Calculated properties

Formula	Symmetry	Case	Method	Remark	γ_surf [J/m2]
intermetallic RhBi4	Im-3m, no. 229	(110) surface plane	r2SCAN	perhaps lowered by a distortion	0.2
ordered Cd0.5Zn0.5In2Se2S2	F-43m, no. 216	(210) surface plane	r²SCAN+rVV10	-	0.7
intermetallic Sr2Cu2Al	Immm, no. 71	(100) surface plane	r2SCAN	-	0.7
silicon ditelluride	P6_3mc, no. 186	(10-11) surface plane	r²SCAN+rVV10	-	0.2